Relaxed structures from a DFT study of Cd on Ga's site next to Cd on Ga's site in GaP (F-43m)

They can include metastable forms and reference structures, such as a clean host or a free molecule. Learned potentials proposed many of the starting structures, and made any amorphous part.

A periodic cell (Cd2Ga126P128, charge -2), relaxed in r2SCAN:
256
Lattice="-10.9039 10.9039 10.9039 10.9039 -10.9039 10.9039 10.9039 10.9039 -10.9039" pbc="T T T"
P 12.272 6.785 -6.786
P 9.542 9.541 -6.829
Ga 5.459 5.459 -5.459
Ga 8.186 8.184 -5.465
Ga 10.902 10.901 -5.467
Ga 8.171 13.633 -5.454
P 6.819 4.091 -4.092
P 12.27 4.076 -4.077
P 4.105 6.832 -4.095
P 9.541 6.815 -4.092
P 14.996 6.809 -4.083
P 6.819 9.544 -4.094
P 12.265 9.54 -4.094
P 4.079 12.266 -4.079
P 9.537 12.263 -4.095
P 4.083 17.721 -4.084
Ga 10.908 2.718 -2.718
Ga 16.347 2.737 -2.693
Ga 2.746 5.47 -2.735
Ga 8.181 5.454 -2.728
Ga 13.616 5.463 -2.719
Ga 5.463 8.187 -2.728
Ga 10.898 8.184 -2.73
Ga 2.72 10.903 -2.72
Ga 8.179 10.904 -2.73
Ga 5.456 13.622 -2.723
Ga 2.735 16.343 -2.715
P 12.273 1.36 -1.359
P 4.113 4.115 -1.368
P 9.54 4.087 -1.363
P 14.967 4.115 -1.358
P 1.363 6.811 -1.365
P 6.827 6.826 -1.364
P 12.254 6.826 -1.362
P 4.09 9.54 -1.362
P 9.54 9.546 -1.363
P 1.359 12.268 -1.36
P 6.82 12.261 -1.361
P 4.101 14.979 -1.36
P 1.39 17.694 -1.359
P 17.65 1.447 -1.279
Cd 0.008 -0.005 0.009
Ga 10.907 0 -0.002
Ga 16.353 0.024 0.016
Ga 2.734 2.737 -0.033
Ga 8.173 2.718 -0.008
Ga 13.632 2.73 0.007
Ga 19.036 2.767 0.045
Ga 5.464 5.463 -0.007
Ga 10.9 5.454 0.002
Ga 16.335 5.47 0.009
Ga 2.723 8.172 -0.004
Ga 8.183 8.184 0.004
Ga 5.453 10.901 0.004
Ga 2.729 13.627 0.005
Ga 5.468 16.337 0.007
Ga 0.006 16.36 0.006
Ga 2.74 19.059 0.028
P 6.809 -1.364 1.362
P 12.271 -1.359 1.358
P 4.076 1.359 1.359
P 9.538 1.357 1.358
P 14.972 1.366 1.388
P 1.358 4.078 1.358
P 6.811 4.076 1.351
P 12.262 4.091 1.366
P -1.365 6.811 1.364
P 4.085 6.809 1.357
P 9.539 6.815 1.366
P 1.35 9.537 1.35
P 6.815 9.54 1.368
P -1.361 12.268 1.36
P 4.09 12.264 1.365
P 1.368 14.987 1.368
P -1.359 17.694 1.391
P 1.454 -1.446 1.454
Ga 5.455 -2.734 2.733
Ga 10.906 -2.716 2.715
Ga 2.748 -0.033 2.748
Ga 8.173 -0.003 2.724
Ga 13.62 0.005 2.738
Ga 19.065 0.024 2.728
Ga -0.034 2.737 2.735
Ga 5.44 2.714 2.715
Ga 10.9 2.719 2.721
Ga 16.348 2.736 2.734
Ga 2.715 5.44 2.715
Ga 8.171 5.433 2.71
Ga -2.736 5.47 2.747
Ga 13.621 5.459 2.733
Ga -0.005 8.172 2.723
Ga 5.444 8.17 2.723
Ga 10.894 8.184 2.739
Ga -2.72 10.903 2.72
Ga 2.708 10.898 2.708
Ga 8.179 10.901 2.741
Ga 0.004 13.627 2.73
Ga 5.463 13.618 2.737
Ga -2.716 16.343 2.736
Ga 2.735 16.348 2.735
Ga 0.028 19.059 2.74
P 6.82 -4.094 4.092
P 12.272 -4.072 4.073
P 4.121 -1.368 4.121
P 9.539 -1.364 4.088
P 14.996 -1.362 4.085
P 1.359 1.359 4.076
P 6.812 1.36 4.087
P 12.256 1.362 4.098
P 17.693 1.366 4.11
P -1.368 4.115 4.114
P 4.081 4.079 4.081
P 9.537 4.075 4.076
P 14.983 4.096 4.099
P -4.095 6.832 4.105
P 1.357 6.809 4.085
P 6.809 6.785 4.06
P 12.261 6.817 4.095
P -1.362 9.54 4.09
P 4.056 9.536 4.057
P 9.539 9.541 4.103
P -4.079 12.266 4.079
P 1.365 12.264 4.091
P 6.818 12.263 4.102
P -1.36 14.979 4.102
P 4.096 14.983 4.096
P -4.084 17.721 4.083
Ga 13.636 -2.72 5.446
Ga 2.714 2.714 5.441
Ga 8.173 2.724 5.448
Ga 5.442 5.444 5.443
Ga 10.893 5.439 5.442
Ga 2.722 8.17 5.445
Ga 8.149 8.155 5.438
Ga 5.429 10.871 5.43
Ga 5.462 -5.464 5.463
Ga 2.733 -2.734 5.455
Ga 8.182 -2.732 5.455
Ga 5.469 -0.006 5.47
Ga 10.897 -0.001 5.458
Ga 16.343 0.005 5.461
Ga 13.623 2.727 5.458
Ga -5.459 5.459 5.46
Ga -0.007 5.463 5.465
Ga -2.729 8.188 5.463
Ga 13.613 8.19 5.468
Ga 0.004 10.901 5.454
Ga -2.723 13.622 5.457
Ga 2.737 13.618 5.463
Ga 0.006 16.337 5.468
P 6.723 9.458 6.724
P 12.298 -6.759 6.783
P 9.542 -4.093 6.814
P 6.827 -1.367 6.828
P 12.266 -1.365 6.815
P 4.087 1.36 6.812
P 9.538 1.364 6.818
P -4.093 4.091 6.82
P 1.35 4.076 6.811
P 6.809 4.083 6.81
P 12.265 4.088 6.816
P -1.364 6.826 6.827
P 4.06 6.785 6.809
P 9.536 6.79 6.787
P -4.094 9.544 6.82
P 1.368 9.54 6.816
P 12.253 9.539 6.828
P -1.361 12.261 6.82
P 4.101 12.263 6.819
P 6.819 14.982 6.82
Ga 5.437 8.155 8.15
Ga 8.184 -5.468 8.185
Ga 5.454 -2.732 8.182
Ga 10.905 -2.733 8.176
Ga 2.724 -0.003 8.173
Ga 8.183 -0.002 8.184
Ga -0.009 2.718 8.174
Ga 5.448 2.724 8.173
Ga 10.901 2.731 8.18
Ga 2.709 5.433 8.171
Ga -2.729 5.454 8.181
Ga 8.171 5.456 8.172
Ga 10.892 8.132 8.19
Ga -5.465 8.184 8.187
Ga 0.004 8.184 8.183
Ga -2.731 10.904 8.179
Ga 2.741 10.901 8.179
Cd 8.169 10.899 8.169
Ga -5.455 13.633 8.171
P 12.335 -9.457 9.457
P 9.54 -6.829 9.541
P 6.814 -4.093 9.543
P 4.087 -1.364 9.54
P 9.54 -1.368 9.541
P 1.357 1.357 9.539
P 6.817 1.364 9.538
P -1.363 4.087 9.541
P 4.076 4.075 9.538
P 9.54 4.093 9.541
P -4.092 6.815 9.542
P 1.366 6.815 9.54
P 6.787 6.79 9.537
P 9.541 9.371 9.541
P -6.83 9.541 9.543
P -1.363 9.546 9.541
P 4.103 9.541 9.539
P -4.096 12.263 9.537
Ga 10.897 -5.468 10.897
Ga 2.714 -2.716 10.906
Ga 8.176 -2.733 10.905
Ga -0.002 0 10.908
Ga 5.457 -0.001 10.898
Ga 10.898 -0.002 10.898
Ga -2.718 2.718 10.908
Ga 2.721 2.719 10.9
Ga 8.18 2.731 10.901
Ga 5.442 5.439 10.893
Ga 0.002 5.454 10.9
Ga 8.189 8.132 10.892
Ga -2.731 8.184 10.899
Ga 2.738 8.184 10.895
Ga -5.467 10.901 10.902
P 9.456 -9.457 12.335
P 6.783 -6.759 12.299
P 4.072 -4.072 12.273
P 1.358 -1.359 12.272
P 6.815 -1.365 12.266
P -1.36 1.359 12.273
P 4.098 1.362 12.257
P -4.077 4.076 12.27
P 1.366 4.091 12.262
P 6.816 4.088 12.266
P -6.786 6.785 12.273
P -1.363 6.826 12.254
P 4.094 6.817 12.262
P 6.828 9.539 12.254
Ga 5.445 -2.72 13.636
Ga 2.738 0.005 13.621
Ga 0.007 2.73 13.632
Ga 5.458 2.727 13.624
Ga -2.719 5.463 13.617
Ga 2.732 5.459 13.622
Ga 5.468 8.19 13.614
P 4.085 -1.362 14.996
P 1.388 1.366 14.972
P -1.359 4.115 14.968
P 4.098 4.096 14.983
Ga 5.461 0.005 16.344
Ga -2.693 2.737 16.347
Ga 2.733 2.736 16.348
Ga 0.009 5.47 16.335
Ga 0.016 0.024 16.353
P -1.279 1.447 17.651
P 4.109 1.366 17.694
Ga 0.045 2.767 19.036
Ga 2.728 0.024 19.066
